Crystal  Symmetry  System  Functional  Remark  Result
Au3 Cu2 Zn3  No. 189  Pd atom occupying an Au lattice site, 1 in every 9 substituted  r2SCAN  -  density of states within about 0.4 eV of the Fermi level 0.296 states/eV per atom
La2 O1 Y2  No. 123  neutral O vacancy, periodic cell with 30 atoms  HSE03  -  density of states within about 0.4 eV of the Fermi level 0.888 states/eV per atom
Al1 Au5  No. 189  -  BEEF-vdW  -  density of states within about 0.4 eV of the Fermi level 0.294 states/eV per atom
As2 Ga4 N1 P1  No. 25  Sb atom occupying a N lattice site, 1 in every 4 substituted  MGGAC  doubtful: the average over energy may be far from the value at the Fermi level itself, and can even change the other way  density of states within about 0.4 eV of the Fermi level 0.011 states/eV per atom
Cu6 O8 Y1  No. 225  neutral O vacancy, periodic cell with 60 atoms  HSE06  doubtful: a missing or small moment may come from starting with too little spin, or none  density of states within about 0.4 eV of the Fermi level 0.304 states/eV per atom
Ge3 La3 Sc2  No. 193  neutral antisite Ge on the Sc sublattice, periodic cell with 32 atoms  r2SCAN  -  density of states within about 0.4 eV of the Fermi level 0.782 states/eV per atom
Sc2HfZrIr2Co2  P-4m2  -  r2SCAN  doubtful: a missing or small moment may come from starting with too little spin, or none  density of states within about 0.4 eV of the Fermi level 0.731 states/eV per atom
C4 Mo1 Nb2 Ti1  No. 119  Hf atom occupying a Mo lattice site, 1 in every 4 substituted  HSE06  -  density of states within about 0.4 eV of the Fermi level 0.306 states/eV per atom
Ni1 Se1  No. 166  Sb atom occupying a Ni lattice site, 1 in every 14 substituted  optB88-vdW  -  density of states within about 0.4 eV of the Fermi level 0.768 states/eV per atom
Cr1 Fe4 Rh1  No. 216  -  r2SCAN  -  density of states within about 0.4 eV of the Fermi level 0.942 states/eV per atom; spin polarisation near the Fermi level 38.97 %; largest spin moment on one atom 3.221 μB
L10 NiFe  -  In atom occupying a Fe lattice site, 1 in every 16 substituted  PBEsol  -  density of states within about 0.4 eV of the Fermi level 0.796 states/eV per atom; spin polarisation near the Fermi level -32.01 %; net spin moment of the cell 48.03 μB; largest spin moment on one atom 2.651 μB
Nb1 Pt2  No. 71  -  r2SCAN  -  density of states within about 0.4 eV of the Fermi level 0.534 states/eV per atom